DFT results

Cu<sub>4</sub>CoSi<sub>2</sub>S<sub>7</sub> (C2, #5) by DFT (PBEsol) (remark: not the ground state) → volume 17 Å³/atom
Ir<sub>2</sub>Ni (I4/mmm, #139) by PET-OMat-S (machine-learned potential) → volume 13 Å³/atom